Computed values

According to r2SCAN+rVV10, C4H12F2Ga2N2O8P2 [P-1] has a C44 of 23.3 GPa, a C55 of 24.5 GPa, a C66 of 26.2 GPa, a C14 of 2.8 GPa, a C15 of -3.6 GPa and a C16 of -3.6 GPa.
According to r2SCAN+U, Mn7CrO16 [P2/m] has a bulk elastic modulus of 112 GPa.